Simulation summary

Task: estimate the r2SCAN result for interstitial oxygen in amorphous InGaZnO4 (charge -2, as an oxide ion, with O bonded to Zn at 1.91 Å, In at 2.06 Å, Zn at 2.18 Å, In at 2.23 Å) (remark: a learned potential made the glass).
Answer: ω_max of the defect (harmonic, host fixed) 658 cm-1 and QTAIM charge of that O atom -1.30 e